DFT results

formula	symmetry	system	method	remark	result
Cu2LiGe	Fm-3m	-	PBEsol + Boltzmann transport with electron-phonon scattering	the same calculation in r2SCAN missed its lab check	phonon-limited resistivity at 295 K 6.64 μΩ cm; electron mean free path at 295 K, as ρλ over the phonon-limited resistivity 13.9 nm
In2PdLi	Fm-3m	-	r²SCAN + Boltzmann transport	this method missed its lab check	phonon-limited resistivity at 295 K 9.55 μΩ cm; phonon-limited resistivity at 373 K 12.1 μΩ cm; phonon-limited resistivity at 673 K 22.0 μΩ cm
ditantalum nitride	P-3m1	-	r²SCAN + Boltzmann transport with electron-phonon scattering	this method missed its lab check	phonon-limited resistivity at 295 K (along a) 22.4 μΩ cm; phonon-limited resistivity at 295 K (along c) 12.7 μΩ cm; phonon-limited resistivity at 295 K (from the conductivity's mean over directions) 17.9 μΩ cm; electron mean free path at 295 K, as ρλ over the phonon-limited resistivity 5.35 nm
ScNi2Si2	I4/mmm	-	r²SCAN + Boltzmann transport	this method missed its lab check	phonon-limited resistivity at 295 K (along a) 20.8 μΩ cm; phonon-limited resistivity at 295 K (along c) 10.8 μΩ cm; phonon-limited resistivity at 295 K (averaged over directions) 15.9 μΩ cm
4H-silver	P63/mmc	-	PBEsol + Boltzmann transport with electron-phonon scattering	-	phonon-limited resistivity at 295 K (along a) 1.83 μΩ cm; phonon-limited resistivity at 295 K (along c) 1.74 μΩ cm; phonon-limited resistivity at 295 K (from the conductivity's mean over directions) 1.80 μΩ cm; electron mean free path at 295 K, as ρλ over the phonon-limited resistivity 47.4 nm
Ni2HfSi2	I4/mmm	-	r²SCAN + Boltzmann transport with electron-phonon scattering	this method missed its lab check	phonon-limited resistivity at 295 K (along a) 15.3 μΩ cm; phonon-limited resistivity at 295 K (along c) 8.26 μΩ cm; phonon-limited resistivity at 295 K (from the conductivity's mean over directions) 11.9 μΩ cm; electron mean free path at 295 K, as ρλ over the phonon-limited resistivity 8.04 nm
AuLa	Cmcm	lattice constants a < c < b	PBEsol + Boltzmann transport with electron-phonon scattering	the same calculation in r2SCAN missed its lab check	phonon-limited resistivity at 295 K (along a) 23.1 μΩ cm; phonon-limited resistivity at 295 K (along b) 24.7 μΩ cm; phonon-limited resistivity at 295 K (along c) 22.6 μΩ cm; phonon-limited resistivity at 295 K (from the conductivity's mean over directions) 23.5 μΩ cm; electron mean free path at 295 K, as ρλ over the phonon-limited resistivity 6.85 nm
AlB2-type tantalum diboride	-	-	RPBE + Boltzmann transport with electron-phonon scattering	the same calculation in r2SCAN missed its lab check	phonon-limited resistivity at 295 K (along a) 11.8 μΩ cm; phonon-limited resistivity at 295 K (along c) 11.7 μΩ cm; phonon-limited resistivity at 295 K (from the conductivity's mean over directions) 11.8 μΩ cm; electron mean free path at 295 K, as ρλ over the phonon-limited resistivity 4.98 nm
beta-molybdenum monoboride	-	-	PBEsol + Boltzmann transport	the same calculation in r2SCAN missed its lab check	phonon-limited resistivity at 295 K (along a) 15.1 μΩ cm; phonon-limited resistivity at 295 K (along b) 11.9 μΩ cm; phonon-limited resistivity at 295 K (along c) 10.4 μΩ cm; phonon-limited resistivity at 295 K (averaged over directions) 12.2 μΩ cm
ordered Mg0.5Cd0.5Ag	Fm-3m	-	PBEsol + Boltzmann transport	the same calculation in r2SCAN missed its lab check	phonon-limited resistivity at 295 K 4.43 μΩ cm; phonon-limited resistivity at 373 K 5.64 μΩ cm; phonon-limited resistivity at 673 K 10.3 μΩ cm
B19 PtMo	-	-	r²SCAN with spin–orbit coupling + Boltzmann transport	the same calculation in r2SCAN missed its lab check	phonon-limited resistivity at 295 K (along a) 18.1 μΩ cm; phonon-limited resistivity at 295 K (along b) 15.4 μΩ cm; phonon-limited resistivity at 295 K (along c) 39.6 μΩ cm; phonon-limited resistivity at 295 K (averaged over directions) 20.6 μΩ cm
delta-AuSn	P63/mmc	-	PBEsol + Boltzmann transport with electron-phonon scattering	the same calculation in r2SCAN missed its lab check	phonon-limited resistivity at 295 K (along a) 9.65 μΩ cm; phonon-limited resistivity at 295 K (along c) 13.5 μΩ cm; phonon-limited resistivity at 295 K (from the conductivity's mean over directions) 10.7 μΩ cm; electron mean free path at 295 K, as ρλ over the phonon-limited resistivity 10.2 nm